Compound  Symmetry  System  Theory  Mean-field Néel temperature by linear response [K]
NiFeF$_{6}$  P4/m  -  r2SCAN linear response, mean field  752
NiFeO(PO$_{4}$)  C2/c  transition: Néel  r2SCAN linear response, mean field  495